{"formula": "In(CN2)F", "sg": "Pmmm", "xc": "HSE06 hybrid DFT", "remark": "without LO-TO splitting", "highest zone-center phonon [cm⁻¹]": 2126}
{"formula": "Ba3Sc2O5S", "sg": "P4/mmm", "xc": "r2SCAN meta-GGA", "remark": "without LO-TO splitting", "highest zone-center phonon [cm⁻¹]": 715}
{"formula": "NaBeF3", "sg": "P-1", "xc": "r2SCAN+rVV10", "remark": "without LO-TO splitting", "highest zone-center phonon [cm⁻¹]": 969}
{"formula": "Cs2NaAlSb2", "sg": "Ibam", "xc": "r2SCAN meta-GGA", "remark": "without LO-TO splitting", "highest zone-center phonon [cm⁻¹]": 280}
{"formula": "PtGeS", "sg": "Pca21", "xc": "r2SCAN meta-GGA", "remark": "without LO-TO splitting", "highest zone-center phonon [cm⁻¹]": 363}
{"formula": "RbHgGeF6", "sg": "C2/m", "xc": "HSE06 hybrid DFT", "remark": "without LO-TO splitting", "highest zone-center phonon [cm⁻¹]": 645}
{"formula": "CaBiO2Cl", "sg": "P21/m", "xc": "r2SCAN meta-GGA", "remark": "without LO-TO splitting", "highest zone-center phonon [cm⁻¹]": 593}
{"formula": "Rb2Sr(CO3)2", "sg": "R-3m", "xc": "r2SCAN meta-GGA", "remark": "without LO-TO splitting", "highest zone-center phonon [cm⁻¹]": 1417}
{"formula": "KCO2(NO3)", "sg": "P1", "xc": "r2SCAN meta-GGA", "remark": "without LO-TO splitting", "highest zone-center phonon [cm⁻¹]": 2381}
{"formula": "Mg7H12F2", "sg": "C2/m", "xc": "HSE06 hybrid DFT", "remark": "without LO-TO splitting", "highest zone-center phonon [cm⁻¹]": 1502}
{"formula": "SnF2", "sg": "Fdd2", "xc": "r2SCAN meta-GGA", "remark": "without LO-TO splitting", "highest zone-center phonon [cm⁻¹]": 394}
{"formula": "Cs3Ge3SbCl12", "sg": "R3m", "xc": "r2SCAN+rVV10", "remark": "without LO-TO splitting", "highest zone-center phonon [cm⁻¹]": 310}
{"formula": "Cd2SiO4", "sg": "Fddd", "xc": "r2SCAN meta-GGA", "remark": "without LO-TO splitting", "highest zone-center phonon [cm⁻¹]": 936}
{"formula": "Be7SiN6", "sg": "Pmn21", "xc": "r2SCAN meta-GGA", "remark": "without LO-TO splitting", "highest zone-center phonon [cm⁻¹]": 1104}
{"formula": "Sr2ZnAs2", "sg": "Pmmn", "xc": "r2SCAN+rVV10", "remark": "without LO-TO splitting", "highest zone-center phonon [cm⁻¹]": 244}
{"formula": "Ruddlesden–Popper Nd2Ti2O5S2", "xc": "r2SCAN meta-GGA", "remark": "without LO-TO splitting", "highest zone-center phonon [cm⁻¹]": 887}
{"formula": "Lu6WO12", "sg": "R-3", "xc": "r2SCAN meta-GGA", "remark": "without LO-TO splitting", "highest zone-center phonon [cm⁻¹]": 806}
{"formula": "Ca2TiSi3O10", "sg": "P-1", "xc": "r2SCAN meta-GGA", "remark": "without LO-TO splitting", "highest zone-center phonon [cm⁻¹]": 1008}
{"formula": "two-layer pseudowollastonite (CaSiO3)", "xc": "HSE06 hybrid DFT", "remark": "without LO-TO splitting", "highest zone-center phonon [cm⁻¹]": 1178}
{"formula": "Be3AlN3", "sg": "R3m", "xc": "r2SCAN meta-GGA", "remark": "without LO-TO splitting", "highest zone-center phonon [cm⁻¹]": 1081}
{"formula": "TeCl", "sg": "C2/m", "xc": "r2SCAN+D4", "remark": "without LO-TO splitting", "highest zone-center phonon [cm⁻¹]": 303}
{"formula": "Ho9Ti6TaO28", "sg": "P1", "xc": "r2SCAN meta-GGA", "remark": "without LO-TO splitting", "highest zone-center phonon [cm⁻¹]": 852}
{"formula": "SrBi2Te4", "sg": "R-3m", "xc": "r2SCAN+rVV10", "remark": "without LO-TO splitting", "highest zone-center phonon [cm⁻¹]": 149}
{"formula": "BaCu2O4", "sg": "I41/a", "xc": "r2SCAN meta-GGA", "remark": "without LO-TO splitting", "highest zone-center phonon [cm⁻¹]": 675}